DFT results

According to r2SCAN meta-GGA, Va_S^{0} in VPdS2 in P-6m2, hexagonal (36-atom supercell) has an electronic DOS in a window of about ±0.4 eV centered on the Fermi energy of 0.611 states/eV per atom.
According to r2SCAN+D3(BJ), Va_Ti^{0} (site 2 of 2) in ordered TiMoS0.5Se3.5 in P3m1, trigonal (36-atom supercell) (remark: doubtful: the cells may differ in a second way, such as a distortion that only some of them made, so their differences needn't come from the stated change) has an electronic DOS in a window of about ±0.4 eV centered on the Fermi energy of 0.327 states/eV per atom.
According to HSE06 hybrid DFT, a neutral Ba-on-Sr antisite in BaSrPtZn in R3m (28-atom cell) has an electronic DOS in a window of about ±0.4 eV centered on the Fermi energy of 0.601 states/eV per atom.
At the r2SCAN meta-GGA level, Al substituting for Pt (site 1 of 2) in RuRh7Pt4 in P-3m1 (25% Al) shows an electronic DOS in a window of about ±0.4 eV centered on the Fermi energy of 1.178 states/eV per atom.
According to optB88-vdW, Pb_Ca in inverse perovskite Ca3TlN (1/24 substitution) has an electronic DOS in a window of about ±0.4 eV centered on the Fermi energy of 0.679 states/eV per atom.
According to r2SCAN meta-GGA, RuIrCu2Al8 in P422, tetragonal has an electronic DOS in a window of about ±0.4 eV centered on the Fermi energy of 0.400 states/eV per atom.
At the mBEEF level, Ag_La^{0} in La2Ni3AgSi4 in P-4m2, tetragonal (30-atom supercell) shows an electronic DOS in a window of about ±0.4 eV centered on the Fermi energy of 0.480 states/eV per atom.
According to GGA-PBEsol, As_Sb in Pt2SbSe3 in P-3, trigonal (1/6 substitution) has an electronic DOS in a window of about ±0.4 eV centered on the Fermi energy of 0.379 states/eV per atom.